Calculated properties

ωB97M(2)//PBE0-D3(BJ) gives the gas-phase reaction SnH3(NHMe) → SnH3 + NHMe (remark: not checked against measurements) a bond strength as the dissociation enthalpy at T = 298 K of 282.3 kJ/mol.
HSE06 predicts that a N atom occupying an O lattice site (NO) in hafnon (HfSiO4) (charge 0, spin 1/2, about Cs symmetry, nucleus: O with 1 Si at 1.62 Å and 2 Hf at 2.11 to 2.26 Å, 2.81 Å from the atom with the most spin, mean of 2 alike) has an isotropic hyperfine parameter a for ¹⁷O of -2.26 MHz, an anisotropic ¹⁷O hyperfine coupling constant b (A∥ = a + 2b) of -2.67 MHz, a ∫(ρ↑ − ρ↓) dV over the atom's Voronoi cell of 0.013 electrons and a net p-electron spin within the atom's projector augmented-wave sphere of 0.011 electrons.
r2SCAN predicts that an interstitial O2 molecule in amorphous InGaZnO4 (at a site beside a void where it rests at charge 0 as a triplet O2 molecule, with O bonded to Zn at 2.47 Å, and O bonded to In at 2.52 Å, In at 2.59 Å) (remark: a learned potential made the glass; not checked against measurements, and a related check on crystals missed; one site in one model) has a (0/2-) CTL below the CBM of 0.51 eV, a (0/-) CTL below the CBM of 0.68 eV and a (-/2-) CTL below the CBM of 0.35 eV.
transition-state theory on r²SCAN+rVV10 predicts that one Kr atom in glassy ZrO2 (at the migration bottleneck of one glass model, inside a ring with 5 Zr and 5 O members, centred 1.12 Å from the nearest atom before gas insertion, tightest contact 2.48 Å from guest Kr to host O) (remark: not checked against measurements; a learned potential made the glass; bonds of the glass change; one of the path's saddles is unconfirmed, so the barrier may be too low; a lower path may be missing; uncertain by an order of magnitude or more; a real film may be far more permeable) has a log10 of that cell's dilute-gas permeability in mol/(m s Pa) at 25 °C of -115.0, a log10 of that cell's dilute-gas permeability in mol/(m s Pa) at 200 °C of -77.9 and a log10 of that cell's dilute-gas permeability in mol/(m s Pa) at 400 °C of -59.1.
r2SCAN gives hcp Ru (20-21)[1-210] symmetric tilt grain boundary (remark: not checked against measurements) an ideal work of separation of 5.50 J/m².
r²SCAN+rVV10 with PBEsol's Born charges and ε∞ predicts that TiO2 in the rutile structure with Al on 1 of the Ti sites and F on 1 of the O sites in 8 formula units (lowest-energy configuration found, (001) film under +2% biaxial strain, space group Cm, ideal rutile axes with a ≤ b, single domain at 0 K and constant strain) (remark: this method missed its lab check; the cell is polar, so this may be a frozen ferroelectric's response; undoped rutile TiO2 comes out much too soft) has a static relative permittivity ε_r (lowest principal value) of 74.4, a middle eigenvalue of the static dielectric tensor of 105 and a largest eigenvalue of the static dielectric tensor of 149.
PBE0-D3(BJ) predicts that gaseous Zn(iBu)2 has a R(Zn-C), central atom-ligand of 1.947 angstrom, an intrinsic atomic orbital partial charge on the central zinc of 1.14 e and a q(Zn) of the central atom from Bader analysis of 0.80 e.
r²SCAN+rVV10 predicts that La-doped wurtzite GaN with La on 33.3% of cation sites ((0001) film, ε_xx = ε_yy = +3%, single SQS cell (Ga32La16N48)) has a theoretical density of 6.117 g/cm³, an effective polar phonon frequency perpendicular to the c axis of 341 cm-1 and an effective polar phonon frequency (∥ c) of 320 cm-1.
r²SCAN+rVV10 predicts that the reaction Si-O + H2O → Si-OH + H-O of one molecule with one Si-O bond in borosilicate glass (Si30B8O72 model, Si:B = 15:4) (at one 1.63 Å bond picked for a low transition state and for a low product, with the attacked Si bonded to 4 O, and the leaving O to 1 B and 1 Si at an angle of 137° to the bond, at the transition state) (remark: the glass is a bond-switching model) has an imaginary frequency (rest of the glass fixed) of 542 cm-1, a separation between the Si under attack and the departing O of 1.99 angstrom, a distance between the attacked Si and the O of the molecule of 1.78 angstrom, a d(O_molecule–H_transferred) of 1.09 angstrom and a distance of the transferred hydrogen atom from the leaving oxygen atom of 1.38 angstrom.
ωB97M-V//ωB97X-D3(BJ) gives dissociative electron attachment to gas-phase W(CO)4(OH2) producing W(CO)4⁻ and H2O (remark: not checked against measurements) an E_th (thermochemical, 0 K) of -0.70 eV.
scalar-relativistic r²SCAN predicts that the Cl–Rb pair (neutral atoms, isolated) (lowest state found, V(r)/(Z_1Z_2e²/4πε_0r)) (remark: not checked against measurements) has a screening function at an interatomic distance of 0.2 Å of 0.254, a screening function at an interatomic distance of 0.25 Å of 0.195, a screening function at an interatomic distance of 0.3 Å of 0.152, a screening function at an interatomic distance of 0.35 Å of 0.123, a screening function at an interatomic distance of 0.4 Å of 0.101 and a screening function at an interatomic distance of 0.45 Å of 0.0833.
HSE06 on r²SCAN geometries gives an O atom (bonded to 3 In and 1 Zn; 3.87 Å from the defect) at interstitial H (charge +1; as a hydroxyl; nearest metals Zn at 2.3 Å, Zn at 2.4 Å, Zn at 2.8 Å, In at 2.9 Å and Zn at 2.9 Å) in non-crystalline In–Ga–Zn oxide with [In]:[Ga]:[Zn] = 4:2:3 (remark: such values missed their lab check; a learned potential made the glass) a ¹⁷O quadrupolar coupling constant C_Q of -2.60 MHz.
r²SCAN-D4//ωB97X-D3(BJ) gives the dissociative (e,2e) reaction of gas-phase AsHF2 leading to neutral AsHF and the F⁺ ion (remark: not checked against measurements) an E_th (thermochemical, 0 K) of 22.11 eV.
RPBE ΔSCF on r²SCAN+rVV10 geometries gives a surface Ru atom (bonded to 6 Al and 4 Ru, and to Cl of the adsorbate; 0.1 Å above the adsorbate-free surface's top heavy atom; one of 2 alike) beside reacted AlMe2Cl (split into C2H6Al (on Ru) and Cl (on Al and Ru)) on bare RuAl (110) substrate (at a coverage of 1.00/nm²) (remark: its lab check passed, but had no case like this; its calibration, in a metal, may not carry over; other products may be lower) a Ru 3d5/2 BE (vs. E_F, one-point calibration to experiment) of 278.65 eV.
r²SCAN-D4/SMD//B3LYP-D4 with 12 explicit outer waters gives the aqueous equilibrium NH4⁺ ⇌ NH3 + H⁺ (remark: the method's mean absolute error on like measurements is 2.0 log units) an acid dissociation constant (pKa) at 25 °C of 6.6.
rev-vdW-DF2 predicts that few-layer WS2 (N = 4, stacking order AbA BcB AbA BcB) (bottom-up stacking notation, uppercase anions, clamped-ion calculation in an external out-of-plane field D/ε0 (up is positive)) (remark: not checked against measurements) has an out-of-plane electronic polarisability per unit area over ε_0 (gradient of the potential step against field) of 20.80 angstrom.